Simulation summary

[transition-state theory on rev-vdW-DF2//r2SCAN+rVV10] amorphous SiO₂ with 4.1 OH/nm², reaction WF6 → WF5* + F* at a full inhibitor layer of (dimethylamino)trimethylsilane (bound by SiMe3(NMe2) + H* → SiC3H9* + C2H7N; 2.8 per nm²), A = 1.45 nm², P = 10 Pa (remark: not checked against measurements; from a constrained structure, not a true saddle; includes a rearrangement of the surface; one patch of a glass that a learned potential made; the product can fall back, so it assumes a further step that takes 1 s; the slab has a lower form; with estimated vibrations): lg(r_net / s⁻¹) per site, competing pathways excluded, T = 250 °C = -21.7, lg(r_net / s⁻¹) per site, competing pathways excluded, T = 400 °C = -20.0, lg(r_net / s⁻¹) per site, competing pathways excluded, T = 550 °C = -19.0